- ScGaSb2S6 (Pm, No. 6): PBEsol formation enthalpy -0.75 eV/atom